Calculated properties

r2SCAN gives Rb4SnO4 (space group P-1, triclinic) a formation energy from the elements of -1.6 eV atom⁻¹.
r2SCAN predicts that the (0001) surface of Pt2Si3 (space group P63/mmc) has a WF of 4.3 eV.
PBEsol gives MoS2: monolayer MoS2 with 3 Mo removed, structure 11006e an E − E_initial of 5.26 eV.
r2SCAN+rVV10 predicts that ScInF6 (space group R-3) has a formation energy from the elements of -3.6 eV atom⁻¹.